Computed values

Compound	Symmetry	Case	Theory	Remark	Result
MoSeTe	P-6m2	substitutional P impurity at the Se site, on 1 of 8 sublattice sites	rVV10	doubtful: it includes the strain energy of another functional's geometry	substitution energy 1.0 eV
ordered YSc0.5Al0.5N2	P2/m	neutral Y vacancy (site 1 of 2), 32-atom supercell, elemental reference states	MACE-MPA-0 (machine-learned potential)	-	formation energy 5.8 eV
ordered K0.8Na0.2Cl(001)	I4/m	12.3 Å thin film	PBEsol	-	ionization energy 6.3 eV
pyrite-type PtP2	Pa-3	(001) surface, 11.4 Å film	HSE06@PBE	doubtful: the step to a band edge, which was taken from another method's bands, may not hold here	ionization energy 5.6 eV
AgC	P6_3/mmc	-	r2SCAN	-	density 6.497 g/cm³; mean distance to the nearest neighbour 1.946 Å; mean distance from C to its 2 nearest neighbours 1.298 Å
La2PbSnO6	R-3	substitutional In impurity at the Pb site, on 1 of 4 sublattice sites	PBE+D3(BJ)	doubtful: it includes the strain energy of another functional's geometry	substitution energy 0.6 eV
PtCuAl3	P3m1	-	LDA	-	calculated band gap 0.0 eV
1T-HfSe2	P-3m1	sheet, 2 layers	PBE+D3(BJ)	-	cleavage energy 0.5 J/m2